Calculated properties

Within DFT (PBEsol), a Mg_i^{0} center in MgTiO3 (magnesium metatitanate) (P-1) (30-atom cell, from the pure elements) (remark: doubtful: it relaxed to a cell whose proportions differ from the given one's by over 8%) is found to have an E_form of 1.36 eV.

Within DFT (PBE), a V_O^{0} center (site 2 of 4) in Sn3GeO8 (P2/m) (24-atom cell, from the pure elements) is found to have an E_form of 3.86 eV.

A V_Cd^{0} center (next to 3 S and 1 Se) in Cd3S2Se (P3m1) (24-atom cell, from the pure elements) was studied in DFT (PBEsol), where its E_form equals 3.71 eV.

Within PET-OMat-S (machine-learned potential), a V_As^{0} center (site 2 of 5) in In6PAs5 (P3m1) (36-atom cell, from the pure elements) is found to have an E_form of 2.15 eV.

A Se_Bi^{0} center in Na3BiSe4 (I-43m) (32-atom cell, from the pure elements) was studied in DFT (r2SCAN), where its E_form equals 1.32 eV.

Within DFT (r2SCAN), a V_Se^{0} center (next to 3 W) in NbWSe4 (P-6m2) (24-atom cell, from the pure elements) (remark: doubtful: it includes the strain energy of another functional's geometry) is found to have an E_form of 3.73 eV.

Within DFT (PBE), a neutral Ta-on-As antisite in TaAs (I41md) (36-atom cell, As-rich) (remark: doubtful: it includes the strain energy of another functional's geometry) is found to have an E_form of 5.30 eV.

Within PW91, a S_i^{0} center in WSn3S8 (R-3m) (24-atom cell, from the pure elements) (remark: doubtful: it includes the strain energy of another functional's geometry) is found to have an E_form of 0.47 eV.

Within DFT (PBE), a Ga_i^{0} center in GaAlP2 (P3m1) (36-atom cell, from the pure elements) (remark: doubtful: it includes the strain energy of another functional's geometry) is found to have an E_form of 3.02 eV.

A neutral Al vacancy in AlPO4 (I-4) (under -1% of biaxial strain in the (001) plane, 30-atom cell, from the pure elements) was studied in DFT (PBEsol), where its E_form equals 13.62 eV.

Within DFT (PBEsol), a neutral F interstitial in PbSiGe2 (P-4m2) (32-atom cell, from the pure elements) is found to have an E_form of -2.18 eV.

Within MACE-MPA-0+D3(BJ) (machine-learned potential), an Al_Sc^{0} center (site 2 of 2) in Sc2GaAlO6 (R3) (40-atom cell, from the pure elements) is found to have an E_form of 1.58 eV.

A H_i^{0} center in WMo3N4 (P-6m2) (32-atom cell, from the pure elements) was studied in vdW-DF-C09 (remark: doubtful: it includes the strain energy of another functional's geometry), where its E_form equals 1.45 eV.

A Cu_i^{0} center in SiGe5N8 (Pm) (28-atom cell, from the pure elements) was studied in MACE-MPA-0 (machine-learned potential), where its E_form equals 2.03 eV.

Within DFT (PBE), a H_i^{0} center in Al2Ir (P4/mmm) (24-atom cell, Ir-rich) is found to have an E_form of -0.61 eV.

A neutral Ti-on-Sr antisite in Sr2TiSnO6 (I4/m) (30-atom cell, from the pure elements) was studied in r2SCAN+D3(BJ) (remark: doubtful: it includes the strain energy of another functional's geometry), where its E_form equals 3.03 eV.